First-principles data

We ran AMSET without the carriers' screening of phonons (r²SCAN's bands fitted to HSE06's, with spin-orbit coupling) on LuCoTe in F-43m (temperature: 300, bands: hse06, carriers: holes, doping: 19) and found that its thermoelectric power from AMSET for 10¹⁹ holes/cm³ at room temperature is 280 uV/K, its AMSET-calculated p-type power factor maximized over carrier concentration at room temperature is 31.0 μW/(cm K²), its p-type PF_max (AMSET, best axis, 300 K) is 31.0 μW/(cm K²), its p-type power factor anisotropy at room temperature (AMSET, best-axis peak over worst-axis value at the same doping) is 1.0 and its ZT_max (p-type, T = 300 K, κph assumed) is 0.53.

When As2Ge2Sr in P42mc (temperature: 300, bands: hse06, carriers: holes, doping: 19) is calculated with AMSET without the carriers' screening of phonons (r²SCAN's bands fitted to HSE06's, with spin-orbit coupling), the thermoelectric power from AMSET for 10¹⁹ holes/cm³ at room temperature is 149 uV/K, the AMSET-calculated p-type power factor maximized over carrier concentration at room temperature is 3.7 μW/(cm K²), the p-type PF_max (AMSET, best axis, 300 K) is 3.7 μW/(cm K²), the p-type power factor anisotropy at room temperature (AMSET, best-axis peak over worst-axis value at the same doping) is 1.0 and the ZT_max (p-type, T = 300 K, κph assumed) is 0.10.

We ran AMSET without the carriers' screening of phonons (r²SCAN's bands fitted to HSE06's, with spin-orbit coupling) on As2Cd in Aea2 (temperature: 300, bands: hse06, carriers: holes, doping: 19) and found that its thermoelectric power from AMSET for 10¹⁹ holes/cm³ at room temperature is 343 uV/K, its AMSET-calculated p-type power factor maximized over carrier concentration at room temperature is 12.7 μW/(cm K²), its p-type PF_max (AMSET, best axis, 300 K) is 16.2 μW/(cm K²), its p-type power factor anisotropy at room temperature (AMSET, best-axis peak over worst-axis value at the same doping) is 1.5 and its ZT_max (p-type, T = 300 K, κph assumed) is 0.31.

When BeGeN2 in Pna21 is calculated with AMSET (r²SCAN's bands fitted to HSE06's, with spin-orbit coupling), the thermoelectric power from AMSET for 10¹⁹ holes/cm³ at room temperature is 357 uV/K, the AMSET hole mobility along the second-best axis at room temperature is 88 cm2/V·s, the Fröhlich scattering rate for holes in the pristine material at room temperature is 9.2 per ps, the relative contribution of polar optical phonons to hole scattering in the pure crystal at room temperature is 83 %, the p-type power factor anisotropy at room temperature (AMSET, best-axis peak over worst-axis value at the same doping) is 1.3 and the p-type PF_max (AMSET, best axis, 300 K) is 25.0 μW/(cm K²).

We ran AMSET without the carriers' screening of phonons (r²SCAN's bands fitted to HSE06's, with spin-orbit coupling) on Ag2Sn2Ge3P6 in I-42m (temperature: 300, bands: hse06, carriers: holes, doping: 19) and found that its thermoelectric power from AMSET for 10¹⁹ holes/cm³ at room temperature is 249 uV/K, its AMSET-calculated p-type power factor maximized over carrier concentration at room temperature is 22.6 μW/(cm K²), its p-type PF_max (AMSET, best axis, 300 K) is 33.9 μW/(cm K²), its p-type power factor anisotropy at room temperature (AMSET, best-axis peak over worst-axis value at the same doping) is 2.0 and its ZT_max (p-type, T = 300 K, κph assumed) is 0.52.

We ran AMSET without the carriers' screening of phonons (r²SCAN's bands fitted to HSE06's, with spin-orbit coupling) on NaSe2Ta in P63/mmc (temperature: 300, bands: hse06, carriers: holes, doping: 19) and found that its thermoelectric power from AMSET for 10¹⁹ holes/cm³ at room temperature is 312 uV/K, its AMSET-calculated p-type power factor maximized over carrier concentration at room temperature is 24.5 μW/(cm K²), its p-type PF_max (AMSET, best axis, 300 K) is 33.1 μW/(cm K²), its p-type power factor anisotropy at room temperature (AMSET, best-axis peak over worst-axis value at the same doping) is 4.2 and its ZT_max (p-type, T = 300 K, κph assumed) is 0.54.

When Cs2IrNaPt3Te6 in R-3m (temperature: 300, bands: hse06, carriers: holes, doping: 19) is calculated with AMSET without the carriers' screening of phonons (r²SCAN's bands fitted to HSE06's, with spin-orbit coupling), the thermoelectric power from AMSET for 10¹⁹ holes/cm³ at room temperature is 380 uV/K, the AMSET-calculated p-type power factor maximized over carrier concentration at room temperature is 11.5 μW/(cm K²), the p-type PF_max (AMSET, best axis, 300 K) is 13.7 μW/(cm K²), the p-type power factor anisotropy at room temperature (AMSET, best-axis peak over worst-axis value at the same doping) is 2.0 and the ZT_max (p-type, T = 300 K, κph assumed) is 0.29.

We ran AMSET without the carriers' screening of phonons (r²SCAN's bands fitted to HSE06's, without spin-orbit coupling) on Cs2NaNi3RhTe6 in R-3m (temperature: 300, bands: hse06, carriers: holes, doping: 19) and found that its thermoelectric power from AMSET for 10¹⁹ holes/cm³ at room temperature is 448 uV/K, its AMSET-calculated p-type power factor maximized over carrier concentration at room temperature is 24.3 μW/(cm K²), its p-type PF_max (AMSET, best axis, 300 K) is 34.8 μW/(cm K²), its p-type power factor anisotropy at room temperature (AMSET, best-axis peak over worst-axis value at the same doping) is 10.3 and its ZT_max (p-type, T = 300 K, κph assumed) is 0.56.